Simulation summary

Calculations on orthorhombic Co5Ga6(011) surface (space group Immm, no. 71) (Ga-terminated, with Co and Ga beneath) with DFT (r2SCAN) yield a mean tensile surface stress (τ_11 + τ_22)/2 of 1.0 N/m.
Calculations on monoclinic YAgW2O8(11-1) surface (space group C2/m, no. 12) (terminated by half a layer of O, with half a layer of O and Ag beneath) with DFT (r2SCAN) yield a mean tensile surface stress (τ_11 + τ_22)/2 of 1.5 N/m.
Calculations on the (001) surface of Mg6Pd (space group Cmcm) (ending in half a plane of Mg over Mg) with DFT (r2SCAN) yield a mean tensile surface stress (τ_11 + τ_22)/2 of 1.1 N/m.
With r²SCAN+rVV10, we obtain for the (102) surface of TlSn2Br5 (space group I4/mcm) (ending in Sn over Br) a mean tensile surface stress (τ_11 + τ_22)/2 of 0.0 N/m.
Calculations on the (103) surface of Y3Au2Al (space group P4/mmm) (ending in Y3Au2Al over Y3Au2Al) with DFT (r2SCAN) yield a mean tensile surface stress (τ_11 + τ_22)/2 of 1.5 N/m.
With DFT (r2SCAN), we obtain for triclinic K2PdS8O26(001) surface (space group P-1, no. 2) (O-terminated, with O and K beneath) a mean tensile surface stress (τ_11 + τ_22)/2 of 0.0 N/m.
With DFT (r2SCAN), we obtain for the (100) surface of W3P (space group I-42m) (ending in W over P, 2 W and 2 W) a mean tensile surface stress (τ_11 + τ_22)/2 of -0.4 N/m.
Calculations on wurtzite-stannite Cu2MnSiSe4(010) surface (terminated by 2 Se, with 2 Cu beneath) with DFT (r2SCAN) yield a mean tensile surface stress (τ_11 + τ_22)/2 of 0.3 N/m.
Calculations on orthorhombic RbBaMnO4(001) surface (space group Pnma, no. 62) (Ba-terminated, with 2 O beneath) with r²SCAN+U yield a mean tensile surface stress (τ_11 + τ_22)/2 of 0.0 N/m.
With DFT (r2SCAN), we obtain for hexagonal Li2CuAs(0001) surface (space group P6_3/mmc, no. 194) (Li-terminated, with CuAs beneath) a mean tensile surface stress (τ_11 + τ_22)/2 of 0.6 N/m.
Calculations on hexagonal YRh3B2(0001) surface (space group P6/mmm, no. 191) (terminated by half a layer of YB2, with 3 Rh beneath) with DFT (r2SCAN) yield a mean tensile surface stress (τ_11 + τ_22)/2 of -2.3 N/m.
Calculations on the (001) surface of KMnO4 (space group Pnma) (ending in O over O and K) with DFT (r2SCAN) yield a mean tensile surface stress (τ_11 + τ_22)/2 of 0.3 N/m.
Calculations on orthorhombic Ba3InP3(100) surface (space group Pnma, no. 62) (P-terminated, with Ba beneath) with r²SCAN+rVV10 yield a mean tensile surface stress (τ_11 + τ_22)/2 of 0.5 N/m.
With DFT (r2SCAN), we obtain for the (001) surface of NbRuB (space group Pmma) (ending in B over 2 Ru) a mean tensile surface stress (τ_11 + τ_22)/2 of 2.3 N/m.
Calculations on orthorhombic Sr2Cu2O5(010) surface (space group Pbam, no. 55) (terminated by half a layer of O, with O and Cu beneath) with DFT (r2SCAN) yield a mean tensile surface stress (τ_11 + τ_22)/2 of 0.4 N/m.
Calculations on monoclinic Ag2Ni2AsO6(001) surface (space group C2/m, no. 12) (terminated by half a layer of Ag, with 3 O beneath) with DFT (r2SCAN) yield a mean tensile surface stress (τ_11 + τ_22)/2 of 0.1 N/m.